Calculated properties

With hybrid DFT (HSE06), we obtain for francium gold bromide (Fr4AuBr3) (space group No. 65) a theoretical largest spacing between adjacent energy levels near the Fermi level of 3.614 eV and a theoretical HOMO-LUMO energy gap ΔEHL of 3.614 eV.
With DFT (r2SCAN), we obtain for the Nb(Mo) defect in intermetallic WMo2Cr (space group No. 123) (on 1 of 16 sublattice sites) a substitution energy E_sub of -0.2 eV.
Calculations on the (11-20) surface of Na2ZrTeO6 (space group R-3) (11.1 Å film) with DFT-PBEsol yield a theoretical bandgap energy of 2.3 eV.
With DFT (r2SCAN), we obtain for intermetallic TiVCrMn(110) (space group No. 216) (slab thickness = 8.2 Å) a density of states within about 0.2 eV of the Fermi energy of 1.221 states/eV per atom.
Calculations on the Zn(In) defect in zincblende InSb (space group No. 216) (on 1 of 16 sublattice sites) with DFT (r2SCAN) yield a substitution energy E_sub of 0.4 eV.
With DFT (r2SCAN), we obtain for the Pb(Ir) defect in calcium iridium oxide (Ca5Ir3O12) (space group No. 189) (on 1 of 6 sublattice sites) a density of states within about 0.4 eV of the Fermi energy of 0.519 states/eV per atom.
Experiment gives AlAs (F-43m) a formation enthalpy of -27.8 kcal/mol (298 K). Calculations on wurtzite AlAs (space group No. 186) with PET-OMAD-S (machine-learned potential) yield a heat of formation of -0.4 eV atom⁻¹.
With DFT (r2SCAN), we obtain for ordered Zr0.5Hf0.5Pd (space group No. 65) a density of states within about 0.4 eV of the Fermi energy of 0.849 states/eV per atom, a modulus of rigidity (Hill average) of 26.70 GPa, a polycrystalline Young's modulus (Hill) of 75.49 GPa, an isotropic Poisson ratio (VRH) of 0.414, a longitudinal sound speed in the polycrystalline material of 4.086 km/s and a polycrystalline transverse sound velocity of 1.567 km/s.